H interstitial near the amorphous HfO2/amorphous SiO2 interface, 5.5 Å from interface 2 in a-HfO2, bonded to 1 O for q = +2 and to 3 Hf for q = -1 by HSE06 (remark: one site in one model; one charge is only metastable; the glass itself may hold the carrier; a charge may be bound only by the small cell; this method missed its lab check) => transition level above valence band of amorphous HfO2 (+2/+1) -0.22 eV, transition level below conduction band of amorphous HfO2 (+2/+1) 5.77 eV, transition level above valence band of amorphous SiO2 (+2/+1) 0.34 eV, transition level below conduction band of amorphous SiO2 (+2/+1) 7.13 eV
H interstitial near the amorphous HfO2/amorphous Al2O3 interface, 1.4 Å from interface 2 in a-Al2O3, bonded to 1 O for q = +1 and to 2 Hf for q = -1 by HISS (remark: one site in one model; a metastable level in HSE06; the H stays a proton, with its electrons on the stack's own atoms; not converged with the cell's size; its depth differs with its charge; the same calculation in HSE06 missed its lab check) => transition level above valence band of amorphous HfO2 (0/-1) 2.42 eV